{"formula": "adsorbed W monomer at a type-B step (triangular microfacet) on Cu(111)", "xc": "r2SCAN+rVV10", "remark": "this method missed its lab check on barriers; the adatom is metastable, as it's lower once it enters or rearranges the surface; functionals disagree on its spin", "activation energy for adatom hopping on the upper terrace [eV]": 0.010, "edge-diffusion activation barrier at the lower step edge (hop mechanism) [eV]": 0.276, "step-descent barrier by hopping, from the upper step edge [eV]": 0.723, "Schwoebel barrier for hopping over the step edge (descent saddle less terrace saddle) [eV]": 0.695, "Ea for step descent by exchange (initial state at the upper step edge) [eV]": 0.012, "ESB for descent by exchange (descent transition state relative to terrace transition state) [eV]": -0.017}
{"formula": "Mo(N(CH3)2)4/SiH3N(CH3)2 thermal ALD of MoSi2 on Si-terminated tetragonal MoSi2(112)", "case": "doses: 10 Pa for 2 s then 100 Pa for 10 s, with 5 s purges", "xc": "a mean-field microkinetic model on r2SCAN+rVV10//rev-vdW-DF2 (worse than guessing on published processes)", "remark": "this model missed its lab check; growth from the precursor alone may be false; the model has no sink for the precursor's carbon, so any that stays limits growth; saturation is unsure, as dense layers rebuild the surface; no growth of MoSi2, with solid Si3N4 favoured; that may be false, as this functional puts deposition too far uphill", "net growth per cycle (GPC) of Mo at 200 °C [atoms/nm²]": 0.13, "net growth per cycle (GPC) of Si at 200 °C [atoms/nm²]": 0.27}
{"formula": "perovskite-type CaTiO3 in which lanthanum replaces 1 of the calcium atoms and scandium replaces 1 of the titanium atoms in 8 formula units", "case": "one quasi-random cell, stress-free, space group P1, pseudocubic axes a ≤ b ≤ c", "xc": "LDA", "remark": "not checked against measurements", "a [Å]": 3.791, "unit cell parameter b [Å]": 3.800, "unit cell parameter c [Å]": 3.806, "V per formula unit [Å3]": 54.82}
{"formula": "Ni(PF3)4(ads) → Ni(PF3)3(ads) + PF3(ads) on NiAl(110) (Al/Ni termination, Al precoverage 12.2 nm⁻²)", "case": "1.64 nm² cell", "xc": "harmonic transition-state theory on r2SCAN+rVV10//rev-vdW-DF2", "remark": "the same calculation in rev-vdW-DF2 missed its lab check on clean surfaces' barriers; may be too fast, as any rise to the separated fragments isn't counted", "log10 of the reactive uptake coefficient per gas-surface collision at T = 300 °C": -10.4}
{"formula": "Si2 Zr1", "sg": "No. 63", "case": "fluorine hopping between interstitial positions, in the fastest direction, along [100], under 1 bar of F2, as if the solution stayed dilute and no compound formed", "xc": "r2SCAN+rVV10 + harmonic transition-state theory on rescaled r2SCAN geometries and vibrations", "remark": "not checked against measurements; beyond the dilute limit, so only a formal value", "log₁₀ of the permeability Φ (atoms m⁻¹ s⁻¹) at 100 °C": 22.5, "log₁₀ of the permeability Φ (atoms m⁻¹ s⁻¹) at 400 °C": 20.6, "log₁₀ of the permeability Φ (atoms m⁻¹ s⁻¹) at 800 °C": 19.8}
{"formula": "bare β-Ga2O3(010)", "case": "surface Ga atom (bonded to 3 O, and to N of the adsorbate; 0.2 Å below the adsorbate-free surface's top heavy atom; one of 3 alike) beside intact adsorbed HfCp(NMe2)3, coverage 0.73 per nm²", "xc": "HSE06 ΔSCF on r2SCAN+rVV10 geometries", "remark": "its lab check passed, but had no case like this; the surface is metastable, as it has a lower form; partly dissociated, with a bond stretched by over 18%; its calibration, in a metal, may not carry over; a bond of the surface opens", "Ga 2p3/2 BE (vs. E_vac of the adsorbate-free surface, one-point calibration to experiment) [eV]": 1123.07}
{"formula": "Ge(111), with one H on each top Ge atom", "case": "etch step (*Ge)SiH2(OH) + HCl(g) → *GeH + SiH2Cl(OH)(g) (HCl breaking the last Si-Ge back bond), 1.25 nm² cell", "xc": "RPBE//r2SCAN+rVV10", "remark": "not checked against measurements", "pre-reaction adsorption energy (negative = favorable) [eV]": -0.03, "overall reaction energy (isolated reactants to isolated products) [eV]": -0.84, "energy of the adsorbed products relative to the separated reactants [eV]": -0.68, "desorption energy of the gas-phase product [eV]": -0.15}
{"formula": "(0001) face of bare titanium", "case": "ordered monolayer of the amine C8H19N (R-NH2 → RNH2*, R = octyl), 5.39 molecules per nm², 2 per cell", "xc": "BEEF-vdW on rev-vdW-DF2 geometries", "remark": "this kind of calculation missed its lab check; r2SCAN+rVV10's magnetism here may be an artefact; such changes were mostly too negative; without spin, though the layer may be magnetic; its size may be too small, as electrons may leak into the layer", "work function shift relative to the uncoated surface [eV]": -2.65}